Simulation summary

According to HISS, the Te_As-V_Ga complex in GaAs (net spin 1 μB at charge -1 and 0 μB at charge -2) (remark: the carrier changes its orbital on the way; from an extrapolated curve; such barriers missed their lab check, and real ones can be far lower) has a classical capture barrier from the configuration-coordinate curves (electron capture at charge -1) of 0.28 eV.
According to r2SCAN meta-GGA, C on O's site in hexagonal La2O3 (space group P-3m1) (net spin 1 μB at charge +3 and 2 μB at charge +2, in a metastable form at charge +3) (remark: one charge is never the lowest (negative U); such barriers missed their lab check, and real ones can be far lower) has a classical capture barrier from the configuration-coordinate curves (electron capture at charge +3) of 0.94 eV and a Marcus capture barrier (electron capture at charge +3) of 0.83 eV.
At the r2SCAN meta-GGA level, the Cl_C-H_i complex in 4H-SiC (on the hexagonal site of C, net spin 0 μB at charge 0 and 1 μB at charge -1) (remark: a lower electronic state was found; the carrier changes its orbital on the way; depends on the cell's size; such barriers missed their lab check, and real ones can be far lower) shows a classical capture barrier from the configuration-coordinate curves (electron capture at charge 0) of 0.11 eV, a Marcus capture barrier (electron capture at charge 0) of 0.09 eV and a Marcus capture barrier (hole capture at charge -1) of 2.03 eV.
At the r2SCAN meta-GGA level, Ba on Hf's site next to F on O's site in monoclinic HfO2 (space group P21/c) (on the O site with 3 Hf neighbours at a mean 2.08 Å, net spin 1 μB at charge 0 and 0 μB at charge -1) (remark: one charge is never the lowest (negative U); such barriers missed their lab check, and real ones can be far lower) shows a classical capture barrier from the configuration-coordinate curves (electron capture at charge 0) of 0.93 eV.
According to r2SCAN meta-GGA, the Ga_Si-Mn_i complex in Si (net spin 5 μB at charge +1 and 4 μB at charge 0) (remark: the carrier changes its orbital on the way; from an extrapolated curve; such barriers missed their lab check, and real ones can be far lower) has a classical capture barrier from the configuration-coordinate curves (electron capture at charge +1) of 0.26 eV.
According to r2SCAN meta-GGA, the B_Si-C_Si complex in beta-Si3N4 (net spin 1 μB at charge 0 and 0 μB at charge -1, in a metastable form at charge 0) (remark: the pair isn't bound at some charges; from an extrapolated curve; such barriers missed their lab check, and real ones can be far lower) has a classical capture barrier from the configuration-coordinate curves (hole capture at charge -1) of 0.00 eV and a Marcus capture barrier (hole capture at charge -1) of 0.01 eV.
According to r2SCAN meta-GGA, Cl on O's site in cubic Y2O3 (space group Ia-3) (net spin 1 μB at charge 0 and 2 μB at charge -1) (remark: the carrier changes its orbital on the way; from an extrapolated curve; such barriers missed their lab check, and real ones can be far lower) has a classical capture barrier from the configuration-coordinate curves (electron capture at charge 0) of 0.17 eV and a Marcus capture barrier (electron capture at charge 0) of 0.16 eV.
At the HSE06 hybrid DFT level, an O_Sb center in GaSb (net spin 1 μB at charge 0 and 0 μB at charge -1, in a metastable form at charge -1) (remark: one charge is never the lowest (negative U); such barriers missed their lab check, and real ones can be far lower) shows a classical capture barrier from the configuration-coordinate curves (electron capture at charge 0) of 0.00 eV, a Marcus capture barrier (electron capture at charge 0) of 0.00 eV and a Marcus capture barrier (hole capture at charge -1) of 0.04 eV.
At the HSE06 hybrid DFT level, the Ca_Ga-S_N complex in GaN (net spin 1 μB at charge +1 and 0 μB at charge 0) (remark: the carrier changes its orbital on the way; from an extrapolated curve; such barriers missed their lab check, and real ones can be far lower) shows a classical capture barrier from the configuration-coordinate curves (hole capture at charge 0) of 0.03 eV.
According to HISS, the Li_Zn-N_O complex in monoclinic InGaZnO4 (space group P2/m, monoclinic) (with its cations ordered, on the O site with 2 Ga + 2 Zn neighbours at a mean 2.03 Å, net spin 1 μB at charge +1 and 0 μB at charge 0) (remark: one charge is never the lowest (negative U); such barriers missed their lab check, and real ones can be far lower) has a classical capture barrier from the configuration-coordinate curves (electron capture at charge +1) of 0.00 eV, a Marcus capture barrier (electron capture at charge +1) of 0.01 eV, a classical capture barrier from the configuration-coordinate curves (hole capture at charge 0) of 0.10 eV and a Marcus capture barrier (hole capture at charge 0) of 0.05 eV.
At the HSE06 hybrid DFT level, an Al_i center in corundum (Al2O3) (net spin 1 μB at charge 0 and 0 μB at charge -1, in a metastable form at charge 0) (remark: such barriers missed their lab check, and real ones can be far lower) shows a classical capture barrier from the configuration-coordinate curves (electron capture at charge 0) of 0.03 eV and a Marcus capture barrier (electron capture at charge 0) of 0.02 eV.
At the HSE06 hybrid DFT level, N on O's site in rutile GeO2 (space group P42/mnm) (net spin 0 μB at charge +5 and 1 μB at charge +4, in a metastable form at charge +5) (remark: it has rearranged away from the named sites; the same atoms are lower as another defect; an unsure charge correction; from an extrapolated curve; such barriers missed their lab check, and real ones can be far lower) shows a classical capture barrier from the configuration-coordinate curves (electron capture at charge +5) of 0.70 eV.
At the r2SCAN meta-GGA level, As on O's site in monoclinic ZrO2 (space group P21/c) (on the O site with 3 Zr neighbours at a mean 2.09 Å, net spin 0 μB at charge +7 and 1 μB at charge +6) (remark: it has rearranged away from the named sites; one charge is never the lowest (negative U); an unsure charge correction; the carrier changes its orbital on the way; the host also self-traps holes; such barriers missed their lab check, and real ones can be far lower) shows a classical capture barrier from the configuration-coordinate curves (hole capture at charge +6) of 0.06 eV and a Marcus capture barrier (hole capture at charge +6) of 0.04 eV.
At the DD-r2SCAN level, a Ru_In center in InP (net spin 1 μB at charge 0 and 2 μB at charge -1) (remark: such barriers missed their lab check, and real ones can be far lower) shows a classical capture barrier from the configuration-coordinate curves (electron capture at charge 0) of 0.00 eV, a Marcus capture barrier (electron capture at charge 0) of 0.00 eV and a Marcus capture barrier (hole capture at charge -1) of 1.74 eV.
According to HISS, the Zr_Ga-V_Ga complex in beta-Ga2O3 (space group C2/m, monoclinic) (on the Ga site with 4 O neighbours at a mean 1.84 Å and the Ga site with 6 O neighbours at a mean 2.00 Å, net spin 1 μB at charge -1 and 0 μB at charge -2, in a metastable form at charge -1 and -2) (remark: one charge is never the lowest (negative U); the host also self-traps holes; from an extrapolated curve; such barriers missed their lab check, and real ones can be far lower) has a classical capture barrier from the configuration-coordinate curves (hole capture at charge -2) of 0.40 eV.
According to HISS, a B_Mg center in MgO (net spin 1 μB at charge 0 and 0 μB at charge -1) (remark: a lower electronic state was found; one vibration describes it poorly; such barriers missed their lab check, and real ones can be far lower) has a classical capture barrier from the configuration-coordinate curves (electron capture at charge 0) of 0.62 eV and a Marcus capture barrier (electron capture at charge 0) of 0.31 eV.
According to HISS, a P_Al center in AlN (net spin 1 μB at charge +1 and 0 μB at charge 0, in a metastable form at charge 0) (remark: one charge is never the lowest (negative U); one vibration describes it poorly; from an extrapolated curve; such barriers missed their lab check, and real ones can be far lower) has a classical capture barrier from the configuration-coordinate curves (hole capture at charge 0) of 1.34 eV.
At the HSE06 hybrid DFT level, Ti on B's site in cubic BAs (space group F-43m) (net spin 1 μB at charge 0 and 2 μB at charge -1) (remark: such barriers missed their lab check, and real ones can be far lower) shows a classical capture barrier from the configuration-coordinate curves (electron capture at charge 0) of 1.55 eV and a Marcus capture barrier (electron capture at charge 0) of 1.58 eV.
At the HSE06 hybrid DFT level, Ta on Ga's site in zinc-blende GaP (space group F-43m) (net spin 0 μB at charge +2 and 1 μB at charge +1) (remark: such barriers missed their lab check, and real ones can be far lower) shows a classical capture barrier from the configuration-coordinate curves (hole capture at charge +1) of 0.06 eV and a Marcus capture barrier (hole capture at charge +1) of 0.06 eV.
At the r2SCAN meta-GGA level, the Mg_Hf-V_O complex in ordered Hf0.5Zr0.5O2 (space group Pc, monoclinic) (on the O site with 2 Hf + 1 Zr neighbours at a mean 2.11 Å, net spin 0 μB at charge 0 and 1 μB at charge -1) (remark: such barriers missed their lab check, and real ones can be far lower) shows a classical capture barrier from the configuration-coordinate curves (electron capture at charge 0) of 0.00 eV and a Marcus capture barrier (electron capture at charge 0) of 0.01 eV.
According to HISS, a Mo_Ti center in rutile TiO2 (net spin 2 μB at charge 0 and 3 μB at charge -1, in a metastable form at charge 0) (remark: the carrier changes its orbital on the way; depends on the cell's size; the host also self-traps holes; from an extrapolated curve; such barriers missed their lab check, and real ones can be far lower) has a classical capture barrier from the configuration-coordinate curves (hole capture at charge -1) of 1.48 eV.
According to HISS, Mg on C's site next to a vacancy of C in C (space group Fd-3m) (net spin 1 μB at charge +1 and 0 μB at charge 0) (remark: the spin is unsure; may be a broken-symmetry spin state; from an extrapolated curve; such barriers missed their lab check, and real ones can be far lower) has a classical capture barrier from the configuration-coordinate curves (hole capture at charge 0) of 0.32 eV.
According to r2SCAN meta-GGA, Re on W's site in 2H-WSe2 (space group P63/mmc) (net spin 0 μB at charge +1 and 1 μB at charge 0) (remark: from an extrapolated curve; such barriers missed their lab check, and real ones can be far lower) has a classical capture barrier from the configuration-coordinate curves (electron capture at charge +1) of 0.00 eV, a Marcus capture barrier (electron capture at charge +1) of 0.00 eV, a classical capture barrier from the configuration-coordinate curves (hole capture at charge 0) of 0.57 eV and a Marcus capture barrier (hole capture at charge 0) of 0.79 eV.
At the r2SCAN meta-GGA level, a V_Sn center in rutile SnO2 (net spin 1 μB at charge -1 and 2 μB at charge -2, in a metastable form at charge -1) (remark: may be a broken-symmetry spin state; one charge is never the lowest (negative U); from an extrapolated curve; such barriers missed their lab check, and real ones can be far lower) shows a classical capture barrier from the configuration-coordinate curves (hole capture at charge -2) of 0.11 eV.